DFT results

* iridium thermal ALD on the Ir(111) surface by alternating IrH(CO)₄ and (CH₃)₃CNH₂ pulses, doses: 10 Pa for 2 s then 100 Pa for 10 s, with 5 s purges: a mean-field microkinetic model on optB88-vdW//rev-vdW-DF2 (worse than guessing on published processes) (remark: this model missed its lab check; the model has no sink for the precursor's carbon, so any that stays limits growth; unlimited, CVD-like growth from an endless supply of gas, with solid C favoured) net Ir atom uptake per ALD cycle at 100 °C 6.7 atoms/nm², net Ir atom uptake per ALD cycle at 200 °C 1200 atoms/nm², net Ir atom uptake per ALD cycle at 300 °C 92000 atoms/nm², net Ir atom uptake per ALD cycle at 400 °C 120000 atoms/nm²